formula & system & method & remark & result \\
\hline
wurtzite ZnS doped with 8.33% Mg on the cation sites & unstressed single-domain crystal, disorder represented by a single Zn$_{44}$Mg$_{4}$S$_{48}$ quasirandom cell & r2SCAN+rVV10 & not checked against measurements & e33 0.25 C/m2; e31 -0.18 C/m2; e15 -0.14 C/m2; e$_{31}$,f -0.26 C/m2 \\
interstitial H near the interface of amorphous ZrO2 on amorphous SiO2 & 0.8 Å into the amorphous SiO2 from interface 1, bonded to 1 O at charge +1, bonded to 1 Zr at charge -1 & HSE06 hybrid DFT & one site in one model; the H stays a proton, with its electrons on the stack's own atoms; this method missed its lab check & A$_{iso}$(91Zr) of the atom with the highest spin population, q = 0 -109.9 MHz \\
1:1 complex formation in water (BF(OH)$_{2}$ + HF ⇄ BF$_{2}$(OH)(H$_{2}$O)) & - & r2SCAN-D4/SMD//B3LYP-D4 with no outer waters & not checked against measurements, and ωB97M-V/SMD's mean absolute error on binding constants is 8.1 log units & log K at 25 °C 2.8 \\
reaction Ti(N(CH3)2)Cl* → Ti(N(CH3)2)* + Cl* on N/Ti-terminated TiN(100) & - & rev-vdW-DF2 & this method missed its lab check & activation energy from the adsorbed reactant 1.60 eV \\
the reaction Al(CH3)2Cl2* → Al(CH3)2Cl* + Cl* on Al-terminated Al3Ta(110) & - & harmonic transition-state theory on r2SCAN+rVV10//rev-vdW-DF2 & the same calculation in rev-vdW-DF2 missed its lab check on barriers; an earlier saddle may be higher & decadic logarithm of the forward rate coefficient in s⁻¹ at 200 °C 6.3; decadic logarithm of the forward rate coefficient in s⁻¹ at 300 °C 7.5; decadic logarithm of the forward rate coefficient in s⁻¹ at 400 °C 8.3; log10 of the reverse reaction rate per site in s⁻¹ at unit coverages and 300 °C 5.2 \\
amorphous In-Ga-Zn oxide (In:Ga:Zn = 5:1:6) & O atom (bonded to 2 In and 2 Zn; 3.16 Å from the defect) at an O vacancy (charge 0; the missing O was bonded to 3 In and 1 Zn; nearest metals In at 1.5 Å, Zn at 1.8 Å, In at 2.3 Å, In at 2.9 Å and Zn at 3.3 Å) & r2SCAN meta-GGA & such values missed their lab check; a learned potential made the glass & ¹⁷O quadrupolar coupling constant C_Q -2.81 MHz; EFG asymmetry parameter η 0.36 \\
polar orthorhombic ZrO$_{2}$ (space group 29) with a cation-site Ti fraction of 9.38% & stress-free, one SQS (Zr$_{29}$Ti$_{3}$O$_{64}$), homogeneous switching, polar layers become spacers and spacers become polar & r2SCAN+rVV10 & not checked against measurements; the band's highest image may be no saddle; another path to the same state is lower & activation barrier for ferroelectric switching 70.6 meV per formula unit \\
clean copper (111) surface & reaction Si(nPr)Cl3 → Si(nPr)Cl2* + Cl* (Si(nPr)Cl3 = trichloro(propyl)silane), 0.88 nm² supercell & rev-vdW-DF2//r2SCAN+rVV10 & not checked against measurements & ΔE$_{rxn}$ (separated reactants → adsorbed products) -1.05 eV \\